Compound & Space group & Case & Theory & Result \\
\hline
LaOSe & Cmce & - & vdW-DF & formation enthalpy -2.76 eV per atom \\
MgIn$_{2}$ intermetallic & I4/mmm & under uniaxial strain of +4.5% in the [110] direction, other dimensions fixed & GGA-PBEsol & lowest q = 0 optical phonon frequency ν$_{opt}$ (minus sign if imaginary) 48.07 cm⁻¹ \\